First-principles data

At the r2SCAN on rescaled PBEsol geometries level, a free-standing (111) slab, 0.68 nm thick, of platinum (space group Fm3̄m) (3-atomic-layer slab, ordered F adsorption on the top side at a coverage of 7.5 × 10¹⁴ atoms/cm²) shows a N(EF) per atom of the conductor of 1.57 states/(eV atom).
According to HSE06 on r2SCAN geometries, an O atom (bonded to 3 Ga; 2.24 Å from the defect) at interstitial H (charge -1; as H on metal; nearest metals Ga at 1.7 Å, Ga at 1.9 Å, Ga at 2.7 Å, Ga at 3.3 Å and Ga at 3.4 Å) in amorphous Ga-Zn oxide (Ga:Zn = 5:1) (remark: such values missed their lab check; a learned potential made the glass; usually not the lowest form at this charge) has a ¹⁷O NMR quadrupolar coupling parameter C_Q of 5.86 MHz.
At the r2SCAN meta-GGA level, the Al_Ti–Hᵢ pair in rutile (titania) (charge 0, C1 symmetry, local vibrational mode: the highest of 2, mainly a stretch of O-H) (remark: the perfect host has unstable modes in r2SCAN) shows a fractional contribution of the defect's hydrogen atom to the kinetic energy of the mode of 0.94, a modal KE fraction (O neighbour, 0.98 Å from defect H) of 0.06 and an angle between the c axis and the displacement of the defect H atom of 89 deg.
At the HISS level, Cr on Ga's site in zinc-blende GaSb (space group F-43m) (net spin 3 μB at charge 0 and 4 μB at charge -1) (remark: may be a broken-symmetry spin state; such values missed their lab check) shows a ħΩ (charge 0, 0/-1 configuration coordinate) of 8 meV, a structural relaxation energy of the q = -1 state from the atomic positions of the q = 0 state of 0.10 eV, a mean number of phonons emitted (Huang–Rhys factor) on relaxing in charge state -1 from the charge 0 geometry of 11, a ħΩ (charge -1, 0/-1 configuration coordinate) of 8 meV and an emission bandwidth at 0 K for electron capture by a center of charge 0 of 0.07 eV.